D022 TaPd3 / r2SCAN meta-GGA / V_zz at the Ta nucleus -7.19 ×10²¹ V/m² / asymmetry parameter of the electric field gradient at Ta 0.00 / magnitude of e²qQ/h at the Ta site 551 MHz / highest nuclear quadrupole resonance frequency of tantalum 118 MHz
Cu6GaO8Cl in Fm-3m / r2SCAN meta-GGA / V_zz at the O nucleus -8.56 ×10²¹ V/m² / asymmetry parameter of the electric field gradient at O 0.27 / magnitude of e²qQ/h at the O site 5.30 MHz / highest nuclear quadrupole resonance frequency of oxygen 1.57 MHz
Ti4Nb2Ga3C3 in C2/c / r2SCAN meta-GGA / V_zz at the Nb nucleus 4.28 ×10²¹ V/m² / asymmetry parameter of the electric field gradient at Nb 0.15 / magnitude of e²qQ/h at the Nb site 33.1 MHz / highest nuclear quadrupole resonance frequency of niobium 5.51 MHz
Sr3YCoO6 in R-3c / r2SCAN+U / V_zz at the Sr nucleus -6.19 ×10²¹ V/m² / asymmetry parameter of the electric field gradient at Sr 0.98 / magnitude of e²qQ/h at the Sr site 45.6 MHz / highest nuclear quadrupole resonance frequency of strontium 6.97 MHz / V_zz at the Y nucleus -19.7 ×10²¹ V/m² / asymmetry parameter of the electric field gradient at Y 0.00